Calculated properties

GaN (wurtzite), Gd content 33.3% of cation sites ((0001) film at -1% biaxial strain, one quasi-random Ga32Gd16N48 cell, single domain) was studied in DFT (PBEsol) (remark: the same calculation in r2SCAN+rVV10 missed its lab check), where its effective piezoelectric coefficient d33,f of a clamped film along the film normal equals 5.98 pm/V.
Within ωB97M-V/SMD//B3LYP-D4 with no outer waters, the conversion of [Zn(H2O)6]²⁺ to dissolved [Zn(C6H4O2)(H2O)4] in water with uptake of one C6H4O2²⁻ and loss of 2 H2O (ligand, in any protonation state: catecholate) (remark: this method missed its lab check; the method's mean absolute error on like measurements is 8.1 log units) is found to have a log10 K_assoc at T = 25 °C of 24.1 and a standard reaction free energy ΔG° at 25 °C of -137.8 kJ/mol.
the reaction Rh(acac)(cod)* → Rh(cod)* + acac* on Rh(111) precovered with 1.3 acac per nm² (1.57 nm² cell, acac: acetylacetonate, cod: 1,5-cyclooctadiene) was studied in harmonic transition-state theory on optB88-vdW//rev-vdW-DF2 (remark: the same calculation in rev-vdW-DF2 missed its lab check on clean surfaces' barriers; may be too fast, as any rise to the separated fragments isn't counted), where its log10(k_f/s⁻¹) at 200 °C equals 9.4, its log10(k_f/s⁻¹) at 300 °C equals 10.2, its log10(k_f/s⁻¹) at 400 °C equals 10.7 and its log10 of the unblocked reaction probability per gas-surface encounter at 300 °C (no blocking by the layer) equals 0.0.
Within rev-vdW-DF2//r2SCAN+rVV10, CH4 adsorbed on a clean amorphous InGaZnO4 surface (coverage 0.86 per nm², intact) (remark: not checked against measurements; one small patch, and a learned potential made the glass) is found to have an E_ads (negative for stable adsorption) of -0.28 eV.
Within r2SCAN+rVV10//rev-vdW-DF2, atomic P surface species on the Si-terminated (10-12) face of NbSi2 (remark: the same calculation in rev-vdW-DF2 missed its lab check) is found to have an E_f (vs. PH3(g), H2(g)) of -1.45 eV.
gaseous Hf(NMe2)(OMe) (name: (dimethylamido)(methoxo)hafnium) was studied in ωB97M-V//ωB97X-D3(BJ), where its hafnium 6s content of the orbital vacated by vertical electron removal equals 64 %, its hafnium 5d content of the orbital vacated by vertical electron removal equals 28 %, its weight of the vertical-ionisation hole orbital outside the span of the occupied free-atom shells equals 5 % and its root-mean-square orbital radius r_rms of the electron removed by vertical ionization equals 1.9 Å.
The yttrium vacancy (VY) in cubic Y2O3 (charge +1, spin 1, on the Y site with 6 O at a mean 2.28 Å, about C1 symmetry, nucleus: O with 4 Y at 2.29 to 2.31 Å, 6.38 Å from the atom with the most spin, mean of 2 alike) was studied in r2SCAN on HSE06 geometries (remark: the state is in doubt; in a test radical the isotropic part was over 25% off the all-electron value), where its isotropic hyperfine parameter a for ¹⁷O equals -2.32 MHz and its ¹⁷O anisotropic hfi parameter (A∥ − a)/2 equals -2.07 MHz.
Within HSE06-D3(BJ)//r2SCAN+rVV10, the reaction Zr(hfac)* + F* + Hhfac(g) → Zr(hfac)2* + HF(g) at a top Zr atom (originally bonded to 6 F) on β-ZrF4(100) (1.54 nm² cell) (remark: not checked against measurements; crowded by its periodic images) is found to have a ΔE of ligand uptake of 0.37 eV.